| crystal | space group | system | functional | result |
|---|---|---|---|---|
| Ba-Rh-Pd-Ga compound Ba$_2$RhPdGa | P4/nmm | - | v2-sregTM | density of states within about 0.4 eV of the Fermi level 0.454 states/eV per atom |
| lanthanum nickel germanide LaNi$_6$Ge$_4$ | P-6m2 | - | r2SCAN+SOC | density of states within about 0.4 eV of the Fermi level 0.576 states/eV per atom |
| Ti-Mo-Ni compound Ti$_2$MoNi$_9$ | P4/mmm | Ag-on-Ni substitution (Ag$_{Ni}$) (site 3 of 4), substituted fraction x = 1/36 | PBEsol | density of states within about 0.4 eV of the Fermi level 1.178 states/eV per atom; spin polarisation near the Fermi level 4.47 %; net spin moment of the cell 2.274 μB; largest spin moment on one atom 0.196 μB |
| Cu2STe | P4mm | Br substituting for S, 12.5% Br | r2SCAN+D3(BJ) | density of states within about 0.4 eV of the Fermi level 0.550 states/eV per atom |
| Sc5Bi4Te | I4/m | neutral Bi vacancy, 30-atom cell | HSE06 | density of states within about 0.4 eV of the Fermi level 0.340 states/eV per atom |
| Ru$_3$Co$_4$Ge$_2$Si$_2$ | P3m1 | neutral Ge-on-Si antisite (Ge$_{Si}$) (7-fold site), 33-atom supercell | r2SCAN | density of states within about 0.4 eV of the Fermi level 0.789 states/eV per atom; spin polarisation near the Fermi level -27.73 %; net spin moment of the cell 14.57 μB; largest spin moment on one atom 1.979 μB |
| TiNbWAl | F-43m | neutral W-on-Ti antisite, 32-atom cell | HISS | density of states within about 0.4 eV of the Fermi level 0.481 states/eV per atom |
| hafnium niobium carbide Hf$_2$NbC$_3$ | P-3m1 | Sc-on-Nb substitution (Sc$_{Nb}$), substituted fraction x = 1/4 | PBEsol | density of states within about 0.4 eV of the Fermi level 0.207 states/eV per atom |